Simulation summary

Compound, Space group, Functional, Average bond length from Rb to its 10 closest atoms [angstrom]
CsRbNiCl5, No. 44, DFT (r2SCAN), 3.529